We ran r2SCAN+rVV10 on Cl3FOs (space group Pmma, No. 51) and found that its electron density of states mass is 3.1 m_e, its effective density of conduction states at 300 K is 1.3e+20 per cm³, its distance to the next conduction band of its spin is 0.05 eV, its hole mass is 3.1 m_e, its hole density of states mass is 7.4 m_e and its effective density of valence states at 300 K is 5.1e+20 per cm³. We ran DFT-r2SCAN on AgBiF6Fr2 (space group Fm-3m, No. 225) and found that its electron density of states mass is 2.2 m_e, its effective density of conduction states at 300 K is 8.5e+19 per cm³, its distance to the next conduction band is 1.24 eV, its hole mass is 0.95 m_e, its hole density of states mass is 2.3 m_e and its effective density of valence states at 300 K is 8.8e+19 per cm³. When CuIn3P2Te2 (space group P-4m2) is calculated with r2SCAN+rVV10, the electron density of states mass is 0.054 m_e, the effective density of conduction states at 300 K is 3.1e+17 per cm³, the distance to the next conduction band is 0.87 eV, the hole mass is 0.45 m_e, the hole density of states mass is 1.3 m_e and the effective density of valence states at 300 K is 3.6e+19 per cm³. We ran r2SCAN+rVV10 on NpO6Sb2 (space group C2/m, No. 12) and found that its electron density of states mass is 29 m_e, its effective density of conduction states at 300 K is 3.8e+21 per cm³, its distance to the next conduction band of its spin is 0.26 eV, its hole mass is 1.2 m_e, its hole mass within layers is 1.2 m_e and its hole density of states mass is 1.3 m_e. We ran DFT-r2SCAN on Fr3(SO4)2 (space group C2/m) and found that its electron density of states mass is 11 m_e, its effective density of conduction states at 300 K is 9.4e+20 per cm³, its hole mass is 16 m_e, its hole density of states mass is 10 m_e, its effective density of valence states at 300 K is 8.5e+20 per cm³ and its distance to the next valence band of its spin is 0.07 eV. When Ba3MoO9Yb2 (space group P-3m1, No. 164) is calculated with DFT-r2SCAN, the electron density of states mass is 16 m_e, the effective density of conduction states at 300 K is 1.6e+21 per cm³, the distance to the next conduction band of its spin is 0.00 eV, the hole mass is 9.9 m_e, the hole density of states mass is 5.3 m_e and the effective density of valence states at 300 K is 3.1e+20 per cm³. We ran DFT-r2SCAN on Cs2O16S3U2 (space group P-42_1m, No. 113) and found that its electron density of states mass is 46 m_e, its effective density of conduction states at 300 K is 7.8e+21 per cm³, its distance to the next conduction band is 0.00 eV, its hole mass is 20 m_e, its hole density of states mass is 12 m_e and its effective density of valence states at 300 K is 1e+21 per cm³. We ran r2SCAN+rVV10 on Br5Cs2FPb2 (space group Amm2, No. 38) and found that its electron density of states mass is 0.82 m_e, its effective density of conduction states at 300 K is 1.9e+19 per cm³, its distance to the next conduction band is 0.14 eV, its hole mass is 0.28 m_e, its hole density of states mass is 0.31 m_e and its effective density of valence states at 300 K is 4.3e+18 per cm³. We ran DFT-r2SCAN on Ga2InN3 (space group Cc, No. 9) and found that its electron density of states mass is 0.12 m_e, its effective density of conduction states at 300 K is 1e+18 per cm³, its distance to the next conduction band is 3.13 eV, its hole mass is 1.0 m_e, its hole density of states mass is 2.1 m_e and its effective density of valence states at 300 K is 7.5e+19 per cm³. We ran DFT-r2SCAN on cubic Li3Sb and found that its electron density of states mass is 0.81 m_e, its effective density of conduction states at 300 K is 1.8e+19 per cm³, its distance to the next conduction band is 2.23 eV, its hole mass is 0.36 m_e, its hole density of states mass is 2.8 m_e and its effective density of valence states at 300 K is 1.2e+20 per cm³. When BaCu2Se4Sn (space group Ama2, No. 40) is calculated with r2SCAN+rVV10, the electron density of states mass is 0.20 m_e, the effective density of conduction states at 300 K is 2.2e+18 per cm³, the distance to the next conduction band is 0.62 eV, the hole mass is 1.5 m_e, the hole density of states mass is 2.8 m_e and the effective density of valence states at 300 K is 1.2e+20 per cm³. We ran DFT-r2SCAN on α-F4OU and found that its electron density of states mass is 45 m_e, its effective density of conduction states at 300 K is 7.7e+21 per cm³, its distance to the next conduction band is 0.00 eV, its hole mass is 32 m_e, its hole density of states mass is 28 m_e and its effective density of valence states at 300 K is 3.8e+21 per cm³. When CoF9Ni2Tl3 (space group P-3m1, No. 164) is calculated with r2SCAN+U, the electron density of states mass is 2.4 m_e, the effective density of conduction states at 300 K is 9.4e+19 per cm³, the distance to the next conduction band of its spin is 0.08 eV, the hole mass is 5.5 m_e, the hole density of states mass is 8.9 m_e and the effective density of valence states at 300 K is 6.6e+20 per cm³. When C9H7NS2 (space group P21/c) is calculated with r2SCAN+rVV10, the electron density of states mass is 5.8 m_e, the effective density of conduction states at 300 K is 3.5e+20 per cm³, the distance to the next conduction band is 0.00 eV, the hole mass is 19 m_e, the hole density of states mass is 12 m_e and the effective density of valence states at 300 K is 1e+21 per cm³. When CaF6GaLi (space group P-31c, No. 163) is calculated with DFT-r2SCAN, the electron density of states mass is 0.62 m_e, the effective density of conduction states at 300 K is 1.2e+19 per cm³, the distance to the next conduction band is 1.17 eV, the hole mass is 23 m_e, the hole density of states mass is 35 m_e and the effective density of valence states at 300 K is 5.2e+21 per cm³. We ran r2SCAN+rVV10 on BrCl2HK4 (space group P2/m, No. 10) and found that its electron density of states mass is 1.1 m_e, its effective density of conduction states at 300 K is 2.8e+19 per cm³, its distance to the next conduction band is 0.76 eV, its hole mass is 7.1 m_e, its hole density of states mass is 9.3 m_e and its effective density of valence states at 300 K is 7.1e+20 per cm³. We ran DFT-r2SCAN on GaIrO6Y (space group P-31c, No. 163) and found that its electron density of states mass is 3.4 m_e, its effective density of conduction states at 300 K is 1.6e+20 per cm³, its distance to the next conduction band of its spin is 0.00 eV, its hole mass is 2.6 m_e, its hole density of states mass is 4.2 m_e and its effective density of valence states at 300 K is 2.1e+20 per cm³. We ran r2SCAN+rVV10 on C16H28Cl6MnN4 (space group P-1) and found that its electron density of states mass is 4.4 m_e, its effective density of conduction states at 300 K is 2.3e+20 per cm³, its distance to the next conduction band of its spin is 0.04 eV, its distance to the conduction bottom of the other spin is 0.00 eV, its hole mass is 36 m_e and its hole density of states mass is 7.7 m_e. When Cu3Ta7O19 (space group P63/m) is calculated with DFT-r2SCAN, the electron density of states mass is 1.8 m_e, the effective density of conduction states at 300 K is 6.1e+19 per cm³, the distance to the next conduction band is 0.23 eV, the hole mass is 3.9 m_e, the hole density of states mass is 4.7 m_e and the effective density of valence states at 300 K is 2.5e+20 per cm³. We ran DFT-r2SCAN on InO3Y (space group P6_3cm, No. 185) and found that its electron density of states mass is 0.40 m_e, its effective density of conduction states at 300 K is 6.4e+18 per cm³, its distance to the next conduction band is 0.86 eV, its hole mass is 2.5 m_e, its hole density of states mass is 7.7 m_e and its effective density of valence states at 300 K is 5.4e+20 per cm³. When O7Si2SrTi (space group C2, No. 5) is calculated with DFT-r2SCAN, the electron density of states mass is 16 m_e, the effective density of conduction states at 300 K is 1.6e+21 per cm³, the distance to the next conduction band is 0.21 eV, the hole mass is 2.9 m_e, the hole density of states mass is 3.2 m_e and the effective density of valence states at 300 K is 1.5e+20 per cm³. When C24H24Cu2N6O12 (space group P-1, No. 2) is calculated with r2SCAN+rVV10, the electron density of states mass is 24 m_e, the effective density of conduction states at 300 K is 2.9e+21 per cm³, the distance to the next conduction band of its spin is 0.58 eV, the hole mass is 34 m_e, the hole density of states mass is 16 m_e and the effective density of valence states at 300 K is 1.6e+21 per cm³. We ran DFT-r2SCAN on Li3Sc2NpS6 (space group C2/m) and found that its electron density of states mass is 1.1 m_e, its effective density of conduction states at 300 K is 2.9e+19 per cm³, its distance to the next conduction band of its spin is 0.01 eV, its hole mass is 5.3 m_e, its hole density of states mass is 4.7 m_e and its effective density of valence states at 300 K is 2.6e+20 per cm³. We ran r2SCAN+rVV10 on CsRb3Te2 (space group P-4m2) and found that its electron density of states mass is 0.32 m_e, its effective density of conduction states at 300 K is 4.5e+18 per cm³, its distance to the next conduction band is 0.69 eV, its hole mass is 4.0 m_e, its hole density of states mass is 3.8 m_e and its effective density of valence states at 300 K is 1.9e+20 per cm³.